Simulation summary

Within CCSD(T)//ωB97X-D3(BJ), the gas-phase proton-transfer ligand exchange between AlH(CH<sub>3</sub>)<sub>2</sub> and HN(CH<sub>3</sub>)<sub>2</sub> forming AlH(N(CH<sub>3</sub>)<sub>2</sub>)(CH<sub>3</sub>) + CH<sub>4</sub> (remark: the same calculation in ωB97M-V missed its lab check on activation energies) is found to have an activation enthalpy at 298 K (from separated reactants, singlet path) of 8.6 kJ/mol.
A C atom (bonded to 3 H and Al; C-Al 1.96 Å) of intact adsorbed AlMe3 on bare, unpassivated (-111) surface of the monoclinic polymorph of HfO<sub>2</sub> (surface concentration Γ = 0.76 nm⁻²) was studied in PBEsol ΔSCF on r2SCAN+rVV10 geometries (remark: not checked against measurements), where its core-level C 1s binding-energy shift (relative to C bonded to 3 H and Al in gaseous AlMe3) equals -1.44 eV.
Within RPBE on rescaled r2SCAN geometries, diffusion of interstitial C in tantalum nitride in P-62m, No. 189 (at the energy minimum C displaces one N atom and sits on its lattice site) (remark: not checked against measurements; the lowest interstitial has a host atom off its site, which may take a high barrier to reach; in the undisturbed crystal it would dissolve less, bind to vacancies much more strongly and perhaps move faster; a lower path may have been missed; reaching this path from the most stable site may cost more) is found to have a migration barrier for diffusion in three dimensions (without zero-point energy) of 4.69 eV and a migration barrier for diffusion in three dimensions (with zero-point energy from r2SCAN) of 4.67 eV.
Within HSE06 hybrid DFT, Ag on Si's site in beta-Si3N4 in P63/m (charge -2, spin 1/2, about Cs symmetry, nucleus: Ag with 4 N at 2.04 to 2.09 Å, part of the defect and with the most spin) (remark: transition-metal guests' couplings missed their lab check; the orbital term is left out, and may be large) is found to have a principal ¹⁰⁷Ag hyperfine value (smallest in size) of 4.14 MHz, a principal ¹⁰⁷Ag hyperfine value (middle in size) of 83.3 MHz, a principal ¹⁰⁷Ag hyperfine value (largest in size) of 119 MHz and a core-polarization part of the isotropic ¹⁰⁷Ag hyperfine coupling of 15.3 MHz.
Within transition-state theory with Eckart tunneling on r2SCAN-D4//ωB97X-D3(BJ), the vapor-phase conversion of WH<sub>2</sub>Cl<sub>3</sub> and SiH<sub>4</sub> into WH<sub>3</sub>Cl<sub>2</sub> and SiH<sub>3</sub>Cl by exchange of ligands (remark: not checked against measurements; a structure keeps a stray imaginary mode; strong spin-orbit coupling is left out) is found to have a log10 of the rate constant in cm³ molecule⁻¹ s⁻¹ (100 °C, high-pressure limit) of -22.3, a log10 of the rate constant in cm³ molecule⁻¹ s⁻¹ (200 °C, high-pressure limit) of -20.6, a log10 of the rate constant in cm³ molecule⁻¹ s⁻¹ (300 °C, high-pressure limit) of -19.4 and a log10 of the rate constant in cm³ molecule⁻¹ s⁻¹ (400 °C, high-pressure limit) of -18.6.
A Ga atom (bonded to 4 O; 3.77 Å from the defect) at an O vacancy with one H 2.5 Å away (charge -1; as H on metal; the missing O was bonded to 3 Ga; the metals nearest to the vacant site are Ga at 1.1 Å, Ga at 1.6 Å, Ga at 2.5 Å, Ga at 3.1 Å and Ga at 3.4 Å) in amorphous Ga<sub>2</sub>O<sub>3</sub> was studied in r2SCAN meta-GGA (remark: not checked against measurements; a learned potential made the glass; metals trap two of the electrons; without the cell's charged background, about 0.2 eV higher per unit of positive charge; with the core hole its sign may differ), where its initial-state Ga 1s binding-energy shift (relative to its element's mean in the defect-free film) equals -0.14 eV and its initial-state Ga 1s binding-energy shift (relative to the same atom without the defect) equals -0.09 eV.
Mg migration by the vacancy mechanism in Ni3Si in Pm-3m (on Ni's site, paired with a vacancy of Ni) was studied in RPBE on r2SCAN geometries (remark: not checked against measurements), where its solute-vacancy binding energy (positive if they attract) equals 0.24 eV.
Within RPBE//rev-vdW-DF2, Al(dmap)(CH3)2 adsorbed on Al/Cu-terminated η2-CuAl(001) (axes b < c < a) (dmap: 1-dimethylamino-2-propoxide) (remark: the same calculation in rev-vdW-DF2 missed its lab check) is found to have an adsorption energy (negative if bound) of -0.21 eV and a formation energy (against Al(s), CH4(g), H2O(g), NH3(g) and H2(g)) of 5.60 eV.
Within r2SCAN-D4/SMD//B3LYP-D4, the aqueous cleavage of the Si-H bond of Si(OSiH3)2(SiH3)-H (a cluster model of silicon's native oxide) by HF2⁻ with NH4⁺ (3 further explicit waters, etchant at 1 mol/L, its parts already together, associative path) (remark: this method missed its lab check) is found to have a Gibbs energy of the reactant complex relative to the separated reactants (25 °C) of 30.6 kJ/mol, a Gibbs energy of the first transition state relative to the separated reactants (Si-F forms, 25 °C) of 42.5 kJ/mol, a Gibbs energy of the intermediate relative to the separated reactants (adduct, 25 °C) of 34.5 kJ/mol, a Gibbs energy of the second transition state relative to the separated reactants (Si-H breaks and H transfer, 25 °C) of 47.2 kJ/mol and a Gibbs energy of the product complex relative to the separated reactants (25 °C) of -91.0 kJ/mol.
Within r2SCAN meta-GGA, an Al<sub>Sn</sub> center in inverse spinel zinc orthostannate in P4<sub>1</sub>22, No. 91 is found to have a unpaired electrons (charge +1) of 0.0, a unpaired electrons (charge 0) of 1, a unpaired electrons (charge -1) of 0.0 and a local moment on the Al atom (charge 0, in its PAW sphere) of 0.00 μB.
the reactant complex of the gas-phase ligand exchange Mo((CH3)3CN)2(N(CH3)2)2 + BH3 → MoH((CH3)3CN)2(N(CH3)2) + BH2N(CH3)2 (in the singlet electronic state) was studied in PBE0-D3(BJ)//ωB97X-D3(BJ) (remark: not checked against measurements), where its enthalpy at 298 K relative to the separated reactants equals -181.1 kJ/mol.
Within PBEsol on r2SCAN geometries, an extra Au atom in amorphous W50Si20N30 (relaxed from the largest voids, mean over sites) (remark: not checked against measurements; a learned potential made the glass; an estimate, as the glass settled further at some sites) is found to have a solution energy (against bulk Au) of 1.00 eV.
polar orthorhombic Hf<sub>0.5</sub>Zr<sub>0.5</sub>O<sub>2</sub> (space group 29) with cation-site Eu at 6.25% and compensating O vacancies on 1.56% of the O sublattice (stress-free, single Hf<sub>15</sub>Zr<sub>15</sub>Eu<sub>2</sub>O<sub>63</sub> special quasirandom structure, collective polarization reversal through the nonpolar tetragonal intermediate) was studied in r2SCAN+rVV10 (remark: the tetragonal structure is distorted; 4f levels left out), where its volume per cation site (at the transition state) equals 34.00 Å³ and its theoretical band gap (at the transition state) equals 4.12 eV.
Ni(CH<sub>2</sub>CHCH<sub>2</sub>) on SiCl-precovered (8.6 nm⁻²) Ni-terminated δ-Ni<sub>2</sub>Si(100), b<a<c (supercell area of 1.05 nm²) was studied in rev-vdW-DF2 (remark: this method missed its lab check on clean surfaces; the layer rearranges into a lower form than its reference; it binds differently on the clean surface), where its change in adsorption energy from the clean surface (positive if weaker) equals 1.88 eV.
An I atom (in I3Ti; bonded to Ti; accepting an H bond from O; one of 3 alike) of the adsorbed product of the step O-H* + TiI4 → O-TiI3* + HI on hydroxylated anatase TiO<sub>2</sub>(001) surface (4.7 terminal OH/nm²) (surface concentration Γ = 0.78 nm⁻²) was studied in PBEsol ΔSCF on r2SCAN+rVV10 geometries (remark: not checked against measurements; the real surface's full reconstruction is left out; the product may have lower forms), where its core-level I 3d5/2 binding-energy shift (relative to I bonded to Ti in gaseous titanium tetraiodide) equals -1.76 eV.
Within RPBE, Sb on Ge's site next to interstitial O in diamond-cubic Ge in Fd-3m (at the measured lattice, charge +1, C1 symmetry, local vibrational mode: the highest of 2, an asymmetric Ge-O-Ge stretch) is found to have a harmonic wavenumber (64-site cell, one k-point) of 762 cm-1.
the aqueous conversion of [Cu(C6H12NO4)(H2O)2]⁺ (distorted octahedral, doublet, ligand bound by 2 alcohol OH, 1 amine N and 1 carboxyl O, protonated at coordinated alcohol O ×2) to [Cu(C6H12NO4)(H2O)]⁺ (square pyramidal, doublet, ligand bound by 2 alcohol OH, 1 amine N and 1 carboxyl O, protonated at coordinated alcohol O ×2) (balanced by liquid water; ligand, in any protonation state: bicinate) was studied in LC-ωPBE-D3(BJ)/SMD//B3LYP-D4 with no outer waters (remark: not checked against measurements), where its standard Gibbs energy change at 25 °C equals -4.2 kJ/mol.
the reaction Si2H6* → 2 SiH3* on Ni/Si-terminated NiSi(111) precovered with 1.9 Me-amd per nm² (1.54 nm² cell, Me-amd: N,N'-dimethylacetamidinate) was studied in harmonic transition-state theory on RPBE//rev-vdW-DF2 (remark: the search may have missed a lower arrangement of the layer; the barrier may be far too high, as the top wasn't joined to the reactant; getting through the layer probably has a higher barrier; no saddle, as the path falls straight to the products), where its log10 of the reaction probability per collision from the gas (300 °C, if the layer doesn't block it) equals -13.5.
Within r2SCAN-D4//ωB97X-D3(BJ), the product complex for the gas-phase protonolysis reaction ScHBr<sub>2</sub> + H<sub>2</sub> → ScH<sub>2</sub>Br + HBr (in the singlet electronic state) (remark: not checked against measurements) is found to have an enthalpy at 298 K relative to the separated reactants of 171.9 kJ/mol.
Within ωB97X-D3(BJ), an intermediate of the gas-phase ligand exchange YCl3 + AlH(CH3)2 → YHCl2 + Al(CH3)2Cl (singlet, with both the old and the new bonds) is found to have a Al-Cl distance (bond that the reaction forms) of 2.35 Å and a Al-Cl Mayer bond order (bond that the reaction forms) of 0.52.
Ge–Si bond cleavage in GeH<sub>2</sub>(SiH<sub>3</sub>)-SiH<sub>3</sub> (a cluster model of SiGe) by HF in aqueous solution (direct mechanism with no adduct intermediate, 6 additional explicit waters, etchant concentration 1 mol/L) was studied in LC-ωPBE-D3(BJ)/SMD//B3LYP-D4 (remark: this method missed its lab check; the change with temperature is unreliable; ωB97M-V's barriers for Ge and SiGe are far above those from measured etch rates), where its log10 of the Eyring rate per bond in s⁻¹ (80 °C, 1 mol/L of etchant) equals -15.0.
The reaction O-SnI3* + H2O → O-SnI2(OH)* + HI (co-reactant's ligand exchange; following O-H* + SnI4 → O-SnI3* + HI; the grafted Sn is bonded to two O of the surface; one surface proton has also moved) on hydroxylated wurtzite ZnO(0001), with 5.6 bridging OH per nm² (1.08 nm² cell) was studied in r2SCAN+rVV10 (remark: other bonds change too; the polar slab has an unscreened field; the saddle may be that of another motion), where its zero-point correction to the activation barrier (from the adsorbed state) equals -0.17 eV and its zero-point correction to the transition-state energy (relative to the separated reactants) equals -0.05 eV.
the gas-phase proton-transfer reaction SnClI + HI → SnI<sub>2</sub> + HCl was studied in ωB97X-D3(BJ), where its reaction entropy at 298 K and 1 bar equals -9.3 J/(mol K) and its zero-point contribution to the reaction enthalpy equals 2.5 kJ/mol.
Interstitial O in wurtzite AlN in P63mc (net spin 1 μB at charge +1 and 0 μB at charge 0) was studied in r2SCAN meta-GGA (remark: the same atoms are lower as another defect; such values missed their lab check), where its effective phonon energy (charge +1, along the +1/0 configuration coordinate) equals 38 meV, its relaxation energy (charge 0, from the geometry of charge +1) equals 1.28 eV, its Huang Rhys factor (charge 0, from the geometry of charge +1) equals 23, its effective phonon energy (charge 0, along the +1/0 configuration coordinate) equals 50 meV and its emission width at 0 K (electron capture at charge +1) equals 0.46 eV.
Within r2SCAN meta-GGA, C migration by the interstitial mechanism in Nb2N in P-31m (at rest C takes a site of N and pushes that atom out, at the highest saddle for diffusion in three dimensions, C next to 4 Nb, host N displaced off the lattice sites) (remark: rough, from a coarse k-mesh) is found to have a relaxation volume of 7.4 Å³.
The (Zn<sub>Cu</sub> + Na<sub>Cu</sub>) complex in cuprous oxide in Pn-3m, No. 224 (lowest-energy configuration for each charge state) was studied in HSE06 hybrid DFT (remark: the supercell may bias an open shell's anisotropy; its two charges lie on unlike sites or axes; it may have changed its form; not checked against measurements), where its transition level above the valence band top at a hydrostatic volume change of -1.5% (+1/0) equals 1.420 eV.
hydrogen ingress at the stepped (10-15) face of ruthenium (H coverage 9.9 nm⁻² (10 per cell), least strongly bound atom, lowest-energy subsurface site at depth ≤ 2.15 Å → lowest-energy site at depth 2.15–4.3 Å, others stay on the surface) was studied in r2SCAN+rVV10 on rescaled rev-vdW-DF2 geometries (remark: not checked against measurements), where its overall barrier (without zero-point energy) equals 0.69 eV.
Within HSE06 hybrid DFT, nitrogen substituting for oxygen in amorphous gallium zinc oxide with Ga:Zn = 1:2 (remark: a learned potential made the glass; not checked against measurements, and a related check on crystals missed) is found to have a standard deviation over sites of the transition level (+1/-1) of 0.26 eV and a standard deviation over sites of the transition level above valence band (+1/-1) of 0.29 eV.
Within rev-vdW-DF2, interstitial oxygen just below the Al/Co-terminated (110) surface of CoAl (least tightly bound of 3 adsorbed O per cell (4.4 per nm²), incorporated at its most favorable site up to 2.15 Å into the slab, with the others kept on the surface) is found to have a height of O above the clean surface's top atoms of -0.79 Å, a distance from O to the nearest Al of 1.88 Å, a distance from O to the nearest Co of 1.96 Å, a distance from O to the nearest other O of the layer of 2.60 Å and a Bader charge of O of -1.39 e.
The (Mg<sub>Al</sub> + Ga<sub>Al</sub>) complex in alpha-alumina in R-3c, No. 167 (charge +1, spin 1, about C1 symmetry, nucleus: O with 3 Al at 1.88 to 2.06 Å and 1 Mg at 2.34 Å, with the most spin) was studied in HSE06 hybrid DFT, where its principal ¹⁷O hyperfine value (smallest in size) equals 32.3 MHz, its principal ¹⁷O hyperfine value (middle in size) equals 32.4 MHz, its principal ¹⁷O hyperfine value (largest in size) equals -139 MHz and its core-polarization part of the isotropic ¹⁷O hyperfine coupling equals 47.9 MHz.
Within r2SCAN+rVV10, layered hexagonal (held flat) Al0.67Sc0.33N with Hf on 8.33% of the cation sites and C on 8.33% of the anion sites (stress-free, one quasi-random Al28Sc16Hf4C4N44 cell) is found to have a volume per cation site of 22.82 Å³ and a c/a ratio of 1.263.
Within r2SCAN meta-GGA, an N atom (bonded to 5 Ti at 2.04 to 2.08 Å; 2.2 Å from the defect's centre; 4.2 Å into the electrode from the electrode's other outer plane) at a Ti vacancy (4.2 Å into the electrode from the electrode's outer plane) in a stack of HfO<sub>2</sub> (monoclinic, (010) orientation) between TiN(001) electrode layers (remark: one small model of the interface; the stack has a lower, rebuilt form) is found to have a Bader charge of N (ground state) of -1.69 e.